Computed values

amorphous HfO2 with 6.7 OH per nm², then modified (added HF: 0.8 per nm²), recoil ejection of F from the surface, PKA: F with 1 F–Hf bond to the surface, depth from topmost atom: 0.48 Å, direction: outward normal, cell: 1.19 nm², temperature: 0 K | r²SCAN molecular dynamics (remark: not checked against measurements; a learned potential made the glass) | estimated outward translational energy of the desorbed F atom after a recoil of 10.6 eV: 2.30 eV
bare zinc-blende ZnS(110), C atom (bonded to H, N and C; one of 2 alike) of intact adsorbed pyridine, coverage 0.82 per nm² | PBEsol ΔSCF on r²SCAN+rVV10 geometries (remark: its lab check passed, but had no case like this; less sure, as electrons probably drifted into a level that the hole pulls down) | C 1s BE (vs. E_vac of the adsorbate-free surface, one-point calibration to experiment): 291.49 eV
amorphous InGaZnO4 with 6.9 OH per nm², band of the Ti-Cl stretch of Cl bonded to Ti (mixed with the Ti-O stretch of OH bonded to Ga and Ti; the higher in wavenumber of 2 such; one mode per cell) at the reacting site after the step O-H* + TiCl4 → O-TiCl3* + HCl, 1.2 nm² cell | GGA-PBEsol (remark: not checked against measurements; one small patch, and a learned potential made the glass; the product may have lower forms; rough, from few k-points) | infrared band strength per cell, summed over the two in-plane axes: 14 km/mol
W substituted for Si at the (113) twin boundary in TiSi2 (C54 structure), areal solute density 2.79 atoms/nm², lattice parameters ordered a < b < c | PBEsol + Landauer transport (remark: the same calculation in r2SCAN missed its lab check on pure metals' clean boundaries; may not be converged) | segregation-induced change in GB specific resistance: 0.080 fΩ m² | AR: 1.74 fΩ m² | electron reflection coefficient R (mean): 51.1 % | G/A (Landauer): 0.2935 ×10¹⁵ S/m²
F_O in amorphous In-Ga oxide (In:Ga = 1:5), O site originally coordinated by three Ga atoms at 1.84, 1.90 and 1.98 Å | HSE (remark: a learned potential made the glass; not checked against measurements; one site in one model) | ΔE_rxn of O vacancy filling (½F2 reference, charge +2 → +1, EF = EC, negative when favored): -3.66 eV
surface-hydroxylated anatase TiO2(001) (4.7 OH_t/nm²), Mo atom (bonded to 2 O and 2 Cl, and to O of the surface) of intact adsorbed MoO2Cl2, adsorption density 0.78 nm⁻² | r²SCAN+rVV10 (remark: the real surface's full reconstruction is left out) | Mo-O bond length (min): 1.68 angstrom | longest Mo-O bond distance: 1.75 angstrom | Mo-Cl bond length (min): 2.26 angstrom | longest Mo-Cl bond distance: 2.50 angstrom | adsorbate–surface Mo–O bond length: 1.93 angstrom | height along the surface normal, measured from the adsorbate-free slab's topmost heavy atom: 1.0 angstrom
ZrSiO4 [I41/amd], vacancy of O next to a vacancy of O, charge +1, spin 1/2, about C2v symmetry, nucleus: Si with 4 O at 1.63 to 1.65 Å, 5.47 Å from the atom with the most spin, mean of 2 alike | r²SCAN on HSE06 geometries | ∫(ρ↑ − ρ↓) dV over the atom's Voronoi cell: 0.003 electrons
cubic CoSi2 [Fm-3m], added Pd atom, having replaced one Co by kick-out, that Co pushed off its site | RPBE (remark: not checked against measurements) | relative formation energy of Pd (most stable site = 0) under extreme Co-rich conditions, at which a native defect forms at no energy cost: 0.10 eV | relative formation energy of Pd (most stable site = 0) under extreme Si-rich conditions, at which a native defect forms at no energy cost: 1.01 eV | formation energy relative to the most stable Pd site, at the midpoint of the chemical potential range: 0.56 eV